Calculated properties

* Ti-Nb-Fe compound Ti3NbFe2 in P4/mmm, tetragonal, (110) facet, 8.3 Å thick: LDA (remark: doubtful: it includes the strain energy of another functional's geometry) surface energy 2.6 J/m2
* Co-Pd-Ni compound Co2PdNi3 in C2/m, monoclinic, (100) facet, 8.2 Å thick: HSE06 calculated band gap 0.0 eV
* Au-Cu-In compound Au3CuIn in P2_1/c, monoclinic, (001) facet, 8.3 Å thick: HSE06 (remark: doubtful) density of states within about 0.2 eV of the Fermi level 0.289 states/eV per atom
* perovskite KNiF3 in Pm-3m, neutral Ni vacancy, 40-atom cell, from the pure elements: vdW-DF2 (remark: doubtful: it includes the strain energy of another functional's geometry) formation energy 3.6 eV
* hafnium vanadium telluride (Hf3VTe8) in R-3m, rhombohedral: HSE06+D3(BJ) calculated band gap 0.0 eV
* Ba2InTaO6 in Fm-3m, Sr substituting for Ba, 1 in 8: GW (G₀W₀@r2SCAN) calculated widest gap near the Fermi level 6.096 eV, calculated gap between filled and empty levels 6.096 eV
* Cr2S5TeTi in Cm, monoclinic: HSE06 largest spin moment on one atom 2.858 μB
* Al5AsP3Sb(11-20) in R3m, rhombohedral, 6.0 Å thick: r2SCAN+rVV10 calculated band gap 0.3 eV
* scandium orthoaluminate perovskite, Ta_Al center, 1 of 8 replaced: WC (remark: doubtful: it includes the strain energy of another functional's geometry) substitution energy 4.2 eV
* silver tetrachloroaurate (AgAuCl4), Pb_Ag center in a sheet, 1 of 6 replaced: GAM work function 6.0 eV
* MgScRhZn in F-43m, (110) surface, 4.5 Å film: HSE06 density of states within about 0.2 eV of the Fermi level 0.734 states/eV per atom
* Au-Ag compound Au7Ag2 in P-31m, trigonal, V_Au^0 center (next to 2 Ag and 10 Au), 27-site supercell: r2SCAN mean outward shift of the defect site's first shell of neighbours -0.057 Å, largest shift of a host atom 0.080 Å
* lead tin telluride (PbSn2Te3) in Immm, orthorhombic, (010) facet, 12.7 Å thick: PET-OMat-S (machine-learned potential) surface energy 0.1 J/m2
* YSc2Hf3N6 in C2/m: HSE06 (remark: doubtful: it includes the strain energy of another functional's geometry) formation energy -1.9 eV/atom
* ordered Zr0.75Ti0.25Te3 in Cm, monoclinic: LDA (remark: doubtful: it includes the strain energy of another functional's geometry) energy of mixing from ZrTe3 and TiTe3 in the P21/m structure 6.571 meV/atom
* lanthanum titanium iridium germanide (La2TiIr4Ge3) in C222, orthorhombic: TM density of states within about 0.4 eV of the Fermi level 0.666 states/eV per atom